First-principles data

| compound | space group | system | theory | theoretical energy gap [eV] |
|---|---|---|---|---|
| orthorhombic CaPb₂Se₃ | Immm | - | TASK | 2.13 |
| Cu6InSn | P4/nmm | 2 + 2 superlattice | vdW-DF-C09 | 0.00 |
| hexagonal titanium(II) selenide | P-6m2 | - | PBEsol+SOC | 0.00 |
| monoclinic HfZrRu₂N₄ | P2/m | - | HSE06 hybrid DFT | 1.56 |
| monoclinic strontium acetylide | C2/m | - | B3LYP | 4.22 |
| tetragonal MgZnSn₂Sb₄ | I-4 | superlattice with a 1 + 1 repeat | GW (G0W0 from r²SCAN) | 0.69 |
| orthorhombic Pd₄Ag₂AlGa | Pmmm | superlattice with a 1 + 1 repeat | HSE06 hybrid DFT | 0.00 |
| trigonal Cs₂Al₂BiAsH₂ | P3m1 | superlattice with a 2 + 2 repeat | HISS | 0.83 |
| BaPtGaSn2 | I4mm | - | HSE06 hybrid DFT | 0.00 |
| trigonal Hf₂Zr₂C₂SeS | P3m1 | superlattice with a 2 + 2 repeat | HSE06 hybrid DFT | 0.00 |
| orthorhombic V₂SnSb | Pmmm | superlattice with a 1 + 1 repeat | GGA-PBEsol | 0.00 |
| monoclinic CrIrNi | P2₁/m | - | GGA-PBEsol | 0.00 |
| Te₂As₂S | - | isolated sheet, parallel bilayer, Te-on-Te stacking | sX-LDA | 0.96 |
| W2Rh4CuNi | P4/nmm | 2 + 2 superlattice | AM05 | 0.00 |
| orthorhombic BaMg₂Pt | Cmcm | - | HSE06 hybrid DFT | 0.00 |
| triclinic In₂H₂SeS | P1 | superlattice with a 1 + 1 repeat | mBEEF | 1.92 |